MACE-MPA-0 (machine-learned potential) predicts that BaNi2AsSb (I4mm) (+1.5% uniaxial strain along [001]) has a total energy per atom referenced to zero strain of 0.653 meV per atom and an applied uniaxial stress (σ > 0 for tension) of 0.636 GPa.
DFT-PBEsol predicts that In2GaAs3 (I-4m2) (+3% biaxial strain in the (001) plane) has a total energy per atom referenced to zero strain of 11.01 meV per atom and a mean in-plane stress σ∥ (positive = tensile) of 2.201 GPa.
PET-OMat-S (machine-learned potential) predicts that LiCr3O8 (Pnnm) (+1% uniaxial strain along [001]) (remark: not the ground state) has a total energy per atom referenced to zero strain of 0.556 meV per atom and an applied uniaxial stress (σ > 0 for tension) of 1.435 GPa.
PET-OMat-S (machine-learned potential) predicts that Ru2Si (Pnma) (+1% biaxial strain in the (100) plane) has a total energy per atom referenced to zero strain of 3.286 meV per atom and a mean in-plane stress σ∥ (positive = tensile) of 3.990 GPa.
DFT-r2SCAN gives O2 Si1 (I4/mmm) (-3% uniaxial strain along [100]) a total energy per atom referenced to zero strain of 0.571 meV per atom and an applied uniaxial stress (σ > 0 for tension) of -0.460 GPa.
MACE-MPA-0 (machine-learned potential) gives C2 N2 Nb1 Ta7 (Pm) (-3.6% biaxial strain in the (010) plane, other dimensions held) a total energy per atom referenced to zero strain of 85.12 meV per atom and a mean in-plane stress σ∥ (positive = tensile) of -31.45 GPa.
non-SCC DFTB (tight binding) predicts that 6H-SiC (P63mc) (-1.5% uniaxial strain along [0001]) has a total energy per atom referenced to zero strain of 3.813 meV per atom and an applied uniaxial stress (σ > 0 for tension) of -7.936 GPa.
PET-OMat-S (machine-learned potential) gives a sheet of SbNbTe4 (+3% uniaxial strain in its plane, at right angles to a shortest lattice vector) a total energy per atom referenced to zero strain of 2.321 meV per atom and an in-plane uniaxial stress (+ tensile, − compressive) of 0.595 N/m.
DFT-PBEsol predicts that Sn4S7Se (R3m) (+2.4% uniaxial strain along [11-20], other dimensions held) has a total energy per atom referenced to zero strain of 2.985 meV per atom and an applied uniaxial stress (σ > 0 for tension) of 1.733 GPa.
DFT-PBEsol predicts that Pb7S5Te2 (C2/m) (-1.5% uniaxial strain along [010]) has a total energy per atom referenced to zero strain of 1.144 meV per atom and an applied uniaxial stress (σ > 0 for tension) of -0.882 GPa.
DFT (LDA) predicts that Ga1 S1 (R3̄m) (-3% uniaxial strain along [1-100], other dimensions held) has a total energy per atom referenced to zero strain of 7.048 meV per atom and an applied uniaxial stress (σ > 0 for tension) of -3.710 GPa.
DFT-PBEsol gives Cd2 F6 Pb1 (I4/mmm) (-1.5% biaxial strain in the (001) plane) a total energy per atom referenced to zero strain of 3.267 meV per atom and a mean in-plane stress σ∥ (positive = tensile) of -2.419 GPa.